Computed values

compound & space group & case & theory & remark & result \\
\hline
HfZrO4 & Pc & N on O's site next to Ta on Hf's site, polar orthorhombic phase, Hf and Zr in alternate (001) planes, charge +2, on the O site with 2 Hf at 2.04 to 2.13 Å and 1 Zr at 2.17 Å & r2SCAN & such values missed their lab check & initial-state O 1s core-level binding energy shift relative to the pristine crystal for an atom 3.1 Å from the defect center 0.19 eV; initial-state O 1s core-level binding-energy shift relative to the perfect crystal, averaged over 2 atoms 3.4 Å from the defect center 0.27 eV; initial-state O 1s core-level binding energy shift relative to the pristine crystal for an atom 3.5 Å from the defect center 0.24 eV; initial-state O 1s core-level binding energy shift relative to the pristine crystal for an atom 3.6 Å from the defect center 0.41 eV; initial-state O 1s core-level binding energy shift relative to the pristine crystal for an atom 3.7 Å from the defect center 0.42 eV; initial-state O 1s core-level binding energy shift relative to the pristine crystal for an atom 4.2 Å from the defect center 0.45 eV \\
alpha-quartz GeO2 & P3_121, no. 152 & P_{Ge}-v_{Ge} associate, charge -1 & r2SCAN & such values missed their lab check & initial-state O 1s core-level binding energy shift relative to the pristine crystal for an atom 4.0 Å from the defect center -0.15 eV; initial-state O 1s core-level binding energy shift relative to the pristine crystal for an atom 4.1 Å from the defect center -0.56 eV; initial-state Ge 2p core-level binding energy shift relative to the pristine crystal for an atom 4.1 Å from the defect center -0.59 eV; initial-state Ge 2p core-level binding energy shift relative to the pristine crystal for an atom 4.6 Å from the defect center -0.16 eV; initial-state O 1s core-level binding energy shift relative to the pristine crystal for an atom 4.7 Å from the defect center -0.96 eV; initial-state Ge 2p core-level binding energy shift relative to the pristine crystal for an atom 5.0 Å from the defect center -0.14 eV \\
monoclinic ZrO2 & - & F_{O}-Ti_{Zr} associate, charge +1, on the O site with 3 Zr at 2.05 to 2.16 Å & r2SCAN & such values missed their lab check & initial-state O 1s core-level binding energy shift relative to the pristine crystal for an atom 2.0 Å from the defect center 0.31 eV; initial-state O 1s core-level binding energy shift relative to the pristine crystal for an atom 2.1 Å from the defect center 0.58 eV; initial-state O 1s core-level binding energy shift relative to the pristine crystal for an atom 2.2 Å from the defect center 0.24 eV; initial-state O 1s core-level binding energy shift relative to the pristine crystal for an atom 2.4 Å from the defect center 0.05 eV; initial-state O 1s core-level binding energy shift relative to the pristine crystal for an atom 2.9 Å from the defect center 0.47 eV; initial-state O 1s core-level binding energy shift relative to the pristine crystal for an atom 3.0 Å from the defect center 0.27 eV \\
cubic Mg1 O1 & Fm-3m, no. 225 & F_{O}-N_{O} associate, charge 0 & r2SCAN & such values missed their lab check & initial-state O 1s core-level binding-energy shift relative to the perfect crystal, averaged over 3 atoms 3.9 Å from the defect center 0.15 eV; initial-state O 1s core-level binding energy shift relative to the pristine crystal for an atom 4.4 Å from the defect center 0.16 eV \\